{"compound": "Al4Ca", "space_group": "I4/mmm", "method": "RPBE + Boltzmann transport", "remark": "the same calculation in r2SCAN missed its lab check", "ρa(673 K), phonon-limited [μΩ-cm]": 45.4, "electron-phonon resistivity at 673 K along [001] [μΩ-cm]": 121, "direction-averaged phonon-limited resistivity at 673 K [μΩ-cm]": 57.3}
{"compound": "β-MoB", "space_group": "Cmcm", "method": "r2SCAN+SOC + Boltzmann transport", "remark": "the same calculation in r2SCAN missed its lab check", "ρa(673 K), phonon-limited [μΩ-cm]": 42.5, "b-axis phonon-limited resistivity at 673 K [μΩ-cm]": 32.9, "electron-phonon resistivity at 673 K along [001] [μΩ-cm]": 27.5, "direction-averaged phonon-limited resistivity at 673 K [μΩ-cm]": 33.2}
{"compound": "tetragonal MoSi2", "method": "r2SCAN+SOC + Boltzmann transport", "remark": "the same calculation in r2SCAN missed its lab check", "ρa(673 K), phonon-limited [μΩ-cm]": 49.3, "electron-phonon resistivity at 673 K along [001] [μΩ-cm]": 31.9, "direction-averaged phonon-limited resistivity at 673 K [μΩ-cm]": 41.7}
{"compound": "CrB-type ZrSi", "method": "r2SCAN + Boltzmann transport", "remark": "this method missed its lab check", "ρa(673 K), phonon-limited [μΩ-cm]": 37.1, "b-axis phonon-limited resistivity at 673 K [μΩ-cm]": 35.8, "electron-phonon resistivity at 673 K along [001] [μΩ-cm]": 28.1, "direction-averaged phonon-limited resistivity at 673 K [μΩ-cm]": 33.2}
{"compound": "CrB-type ZrAl", "space_group": "Cmcm", "method": "PBEsol + Boltzmann transport", "remark": "the same calculation in r2SCAN missed its lab check", "ρa(673 K), phonon-limited [μΩ-cm]": 44.8, "b-axis phonon-limited resistivity at 673 K [μΩ-cm]": 132, "electron-phonon resistivity at 673 K along [001] [μΩ-cm]": 110, "direction-averaged phonon-limited resistivity at 673 K [μΩ-cm]": 76.9}
{"compound": "NiCuSb2", "space_group": "P-3m1", "method": "r2SCAN+SOC + Boltzmann transport", "remark": "the same calculation in r2SCAN missed its lab check", "ρa(673 K), phonon-limited [μΩ-cm]": 19.0, "electron-phonon resistivity at 673 K along [001] [μΩ-cm]": 32.9, "direction-averaged phonon-limited resistivity at 673 K [μΩ-cm]": 22.1}
{"compound": "ε-Au3In", "system": "with lattice parameters ordered a < b", "method": "RPBE + Boltzmann transport", "remark": "the same calculation in r2SCAN missed its lab check", "ρa(673 K), phonon-limited [μΩ-cm]": 25.4, "b-axis phonon-limited resistivity at 673 K [μΩ-cm]": 32.9, "electron-phonon resistivity at 673 K along [001] [μΩ-cm]": 36.2, "direction-averaged phonon-limited resistivity at 673 K [μΩ-cm]": 30.8}
{"compound": "Al5W", "space_group": "P6322", "method": "r2SCAN+SOC + Boltzmann transport", "remark": "the same calculation in r2SCAN missed its lab check", "ρa(673 K), phonon-limited [μΩ-cm]": 24.0, "electron-phonon resistivity at 673 K along [001] [μΩ-cm]": 37.2, "direction-averaged phonon-limited resistivity at 673 K [μΩ-cm]": 27.2}
{"compound": "Ti2SnC MAX phase", "method": "PBEsol + Boltzmann transport", "remark": "the same calculation in r2SCAN missed its lab check", "ρa(673 K), phonon-limited [μΩ-cm]": 27.9, "electron-phonon resistivity at 673 K along [001] [μΩ-cm]": 64.1, "direction-averaged phonon-limited resistivity at 673 K [μΩ-cm]": 34.4}
{"compound": "YRh2Si2", "space_group": "I4/mmm", "method": "RPBE + Boltzmann transport", "remark": "the same calculation in r2SCAN missed its lab check", "ρa(673 K), phonon-limited [μΩ-cm]": 61.9, "electron-phonon resistivity at 673 K along [001] [μΩ-cm]": 30.1, "direction-averaged phonon-limited resistivity at 673 K [μΩ-cm]": 45.8}
{"compound": "Cu2As", "space_group": "P4/nmm", "method": "r2SCAN + Boltzmann transport", "remark": "this method missed its lab check", "ρa(673 K), phonon-limited [μΩ-cm]": 28.8, "electron-phonon resistivity at 673 K along [001] [μΩ-cm]": 39.2, "direction-averaged phonon-limited resistivity at 673 K [μΩ-cm]": 31.6}
{"compound": "CaCu5-type LaCu5", "space_group": "P6/mmm", "method": "PBEsol + Boltzmann transport", "remark": "the same calculation in r2SCAN missed its lab check; the phonons aren't converged", "ρa(673 K), phonon-limited [μΩ-cm]": 70.0, "electron-phonon resistivity at 673 K along [001] [μΩ-cm]": 32.5, "direction-averaged phonon-limited resistivity at 673 K [μΩ-cm]": 50.6}
{"compound": "MgZn2-type Cu2Cd", "method": "r2SCAN + Boltzmann transport", "remark": "this method missed its lab check", "ρa(673 K), phonon-limited [μΩ-cm]": 14.9, "electron-phonon resistivity at 673 K along [001] [μΩ-cm]": 19.3, "direction-averaged phonon-limited resistivity at 673 K [μΩ-cm]": 16.1}
{"compound": "SrPd5", "space_group": "P6/mmm", "method": "PBEsol + Boltzmann transport", "remark": "the same calculation in r2SCAN missed its lab check", "ρa(673 K), phonon-limited [μΩ-cm]": 46.3, "electron-phonon resistivity at 673 K along [001] [μΩ-cm]": 35.9, "direction-averaged phonon-limited resistivity at 673 K [μΩ-cm]": 42.2}
{"compound": "LaPd2Si2", "space_group": "I4/mmm", "method": "r2SCAN + Boltzmann transport", "remark": "this method missed its lab check", "ρa(673 K), phonon-limited [μΩ-cm]": 59.2, "electron-phonon resistivity at 673 K along [001] [μΩ-cm]": 25.9, "direction-averaged phonon-limited resistivity at 673 K [μΩ-cm]": 41.5}
{"compound": "SrNi3Ge2", "space_group": "P63/mmc", "method": "RPBE + Boltzmann transport", "remark": "the same calculation in r2SCAN missed its lab check", "ρa(673 K), phonon-limited [μΩ-cm]": 24.5, "electron-phonon resistivity at 673 K along [001] [μΩ-cm]": 450, "direction-averaged phonon-limited resistivity at 673 K [μΩ-cm]": 35.8}
{"compound": "D022 Al3Nb", "system": "Strukturbericht D0_22", "method": "PBEsol + Boltzmann transport", "remark": "the same calculation in r2SCAN missed its lab check", "ρa(673 K), phonon-limited [μΩ-cm]": 61.6, "electron-phonon resistivity at 673 K along [001] [μΩ-cm]": 37.4, "direction-averaged phonon-limited resistivity at 673 K [μΩ-cm]": 50.7}
{"compound": "D022 VNi3", "method": "PBEsol + Boltzmann transport", "remark": "the same calculation in r2SCAN missed its lab check", "ρa(673 K), phonon-limited [μΩ-cm]": 35.4, "electron-phonon resistivity at 673 K along [001] [μΩ-cm]": 34.7, "direction-averaged phonon-limited resistivity at 673 K [μΩ-cm]": 35.2}
{"compound": "L10 TiGa", "method": "r2SCAN + Boltzmann transport", "remark": "this method missed its lab check", "ρa(673 K), phonon-limited [μΩ-cm]": 28.8, "electron-phonon resistivity at 673 K along [001] [μΩ-cm]": 63.0, "direction-averaged phonon-limited resistivity at 673 K [μΩ-cm]": 35.2}
{"compound": "CuAuSn", "space_group": "I4/mmm", "method": "r2SCAN + Boltzmann transport", "remark": "this method missed its lab check", "ρa(673 K), phonon-limited [μΩ-cm]": 21.3, "electron-phonon resistivity at 673 K along [001] [μΩ-cm]": 35.4, "direction-averaged phonon-limited resistivity at 673 K [μΩ-cm]": 24.6}
{"compound": "YCo2Si2", "space_group": "I4/mmm", "method": "RPBE + Boltzmann transport", "remark": "the same calculation in r2SCAN missed its lab check", "ρa(673 K), phonon-limited [μΩ-cm]": 48.9, "electron-phonon resistivity at 673 K along [001] [μΩ-cm]": 25.7, "direction-averaged phonon-limited resistivity at 673 K [μΩ-cm]": 37.6}
{"compound": "C40 NbSi2", "space_group": "P6222", "method": "RPBE + Boltzmann transport", "remark": "the same calculation in r2SCAN missed its lab check", "ρa(673 K), phonon-limited [μΩ-cm]": 112, "electron-phonon resistivity at 673 K along [001] [μΩ-cm]": 61.8, "direction-averaged phonon-limited resistivity at 673 K [μΩ-cm]": 88.0}
{"compound": "LiIr", "space_group": "P-6m2", "method": "r2SCAN+SOC + Boltzmann transport", "remark": "the same calculation in r2SCAN missed its lab check", "ρa(673 K), phonon-limited [μΩ-cm]": 21.2, "electron-phonon resistivity at 673 K along [001] [μΩ-cm]": 2390, "direction-averaged phonon-limited resistivity at 673 K [μΩ-cm]": 31.7}
{"compound": "hcp Zn", "method": "r2SCAN + Boltzmann transport", "ρa(673 K), phonon-limited [μΩ-cm]": 15.3, "electron-phonon resistivity at 673 K along [001] [μΩ-cm]": 19.4, "direction-averaged phonon-limited resistivity at 673 K [μΩ-cm]": 16.5}
{"compound": "Cu3Sn", "space_group": "P63/mmc", "method": "PBEsol + Boltzmann transport", "remark": "the same calculation in r2SCAN missed its lab check", "ρa(673 K), phonon-limited [μΩ-cm]": 17.0, "electron-phonon resistivity at 673 K along [001] [μΩ-cm]": 14.3, "direction-averaged phonon-limited resistivity at 673 K [μΩ-cm]": 16.0}
{"compound": "TiB", "space_group": "Pnma", "method": "r2SCAN + Boltzmann transport", "remark": "this method missed its lab check", "ρa(673 K), phonon-limited [μΩ-cm]": 69.2, "b-axis phonon-limited resistivity at 673 K [μΩ-cm]": 26.6, "electron-phonon resistivity at 673 K along [001] [μΩ-cm]": 59.8, "direction-averaged phonon-limited resistivity at 673 K [μΩ-cm]": 43.6}
{"compound": "B19 MoRh", "method": "r2SCAN + Boltzmann transport", "remark": "this method missed its lab check; the phonons aren't converged; the lattice has imaginary phonons at 295 K in one or more functionals", "ρa(673 K), phonon-limited [μΩ-cm]": 33.9, "b-axis phonon-limited resistivity at 673 K [μΩ-cm]": 27.6, "electron-phonon resistivity at 673 K along [001] [μΩ-cm]": 30.9, "direction-averaged phonon-limited resistivity at 673 K [μΩ-cm]": 30.6}
{"compound": "YPd", "space_group": "Cmcm", "method": "r2SCAN+SOC + Boltzmann transport", "remark": "the same calculation in r2SCAN missed its lab check", "ρa(673 K), phonon-limited [μΩ-cm]": 36.5, "b-axis phonon-limited resistivity at 673 K [μΩ-cm]": 64.1, "electron-phonon resistivity at 673 K along [001] [μΩ-cm]": 26.2, "direction-averaged phonon-limited resistivity at 673 K [μΩ-cm]": 36.9}
{"compound": "YNi4B", "space_group": "P6/mmm", "method": "RPBE + Boltzmann transport", "remark": "the same calculation in r2SCAN missed its lab check", "ρa(673 K), phonon-limited [μΩ-cm]": 73.2, "electron-phonon resistivity at 673 K along [001] [μΩ-cm]": 25.8, "direction-averaged phonon-limited resistivity at 673 K [μΩ-cm]": 45.4}
{"compound": "TiAl3-type HfGa3", "method": "r2SCAN + Boltzmann transport", "remark": "this method missed its lab check", "ρa(673 K), phonon-limited [μΩ-cm]": 26.1, "electron-phonon resistivity at 673 K along [001] [μΩ-cm]": 28.9, "direction-averaged phonon-limited resistivity at 673 K [μΩ-cm]": 27.0}
{"compound": "S-phase Al2CuMg", "method": "r2SCAN + Boltzmann transport", "remark": "this method missed its lab check", "ρa(673 K), phonon-limited [μΩ-cm]": 13.9, "b-axis phonon-limited resistivity at 673 K [μΩ-cm]": 22.0, "electron-phonon resistivity at 673 K along [001] [μΩ-cm]": 12.8, "direction-averaged phonon-limited resistivity at 673 K [μΩ-cm]": 15.3}
{"compound": "D022 Al3Hf", "system": "Strukturbericht D0_22", "method": "r2SCAN+SOC + Boltzmann transport", "remark": "the same calculation in r2SCAN missed its lab check", "ρa(673 K), phonon-limited [μΩ-cm]": 23.0, "electron-phonon resistivity at 673 K along [001] [μΩ-cm]": 25.0, "direction-averaged phonon-limited resistivity at 673 K [μΩ-cm]": 23.6}